When the (100) face of ordered In₀.₅Al₀.₅Se [P-1, no. 2] (9.9 Å film) is calculated with DFT-r2SCAN, the electron affinity is 3.57 eV. When Se-site Sn in stannite copper cadmium germanium selenide (1 in 16) is calculated with r2SCAN+SOC (remark: doubtful: it includes the strain energy of another functional's geometry), the substitution energy is 2.18 eV. When W₃SeS [Cmcm, no. 63] is calculated with TPSS, the density of states within about 0.4 eV of the Fermi level is 0.727 states/eV per atom. When the (010) face of Ru₃CuAl₈ [Immm, no. 71] (8.3 Å film) is calculated with HISS (remark: doubtful: it includes the strain energy of another functional's geometry), the surface energy is 1.76 J/m². We ran DFT (LDA) on Ta₂WMoSe₈ [P1, no. 1] and found that its density of states within about 0.4 eV of the Fermi level is 0.522 states/eV per atom. We ran OFR2 on a neutral Ru-on-Li antisite in LiSr2RuO6 [Fm-3m] (40-atom cell) and found that its density of states within about 0.4 eV of the Fermi level is 0.585 states/eV per atom. We ran DFT-PBEsol on the neutral S vacancy in Bi₂Te₂S [P-1, no. 2] (30-atom cell) and found that its mean outward shift of the defect site's first shell of neighbours is 0.391 Å and its largest shift of a host atom is 0.556 Å. We ran DFT-r2SCAN on Mg-site Li in Mg₂Sc₆O [Fm-3m, no. 225] (1 in 8) and found that its density of states within about 0.4 eV of the Fermi level is 1.049 states/eV per atom.